DFT results

[PBE0-D3(BJ)//ωB97X-D3(BJ)] gas-phase reaction CH3CH2SH + Si(NH2)4 → NH3 + Si(NH2)3(SCH2CH3), second reactant: a molecular model of an amino group; surface modeled: silicon nitride (remark: not checked against measurements; part of the path wasn't followed, so the barrier may be higher): activation enthalpy at 298 K (from separated reactants, singlet path) = 66.1 kJ/mol